- PtHfS4(001) surface (space group P2/m, monoclinic): r2SCAN+rVV10 E_vac − E_VBM 6.42 eV
- Na2LiTaNb2O6(11-20) surface (space group P3m1, trigonal): r²SCAN E_vac − E_VBM 2.58 eV